Calculated properties

[r²SCAN] tetragonal Zr4NbGa3 in I4/mcm, no. 140: volume scaling exponent of the magnetic moment = 1.69, modulus of hydrostatic compression = 122 GPa
[r²SCAN+rVV10] CsLi2Cd2Cl7 in I4/mmm: mean Cs Bader volume = 37.1 Å3, mean Li Bader volume = 3.8 Å3, mean Cd Bader volume = 15.3 Å3, mean Cl Bader volume = 29.8 Å3
[r²SCAN+U] alpha-Mn2GeO4: magnetic moment = 0.0 μ_B/atom
[r²SCAN] monoclinic Ta2Rh4Zn3 in C2/m, no. 12: G-modulus = 65.2 GPa, Young's modulus = 177 GPa, Poisson's ratio ν = 0.36, density = 12.4 g/cm^3, modulus of hydrostatic compression = 205 GPa, universal elastic anisotropy (AU) = 2.3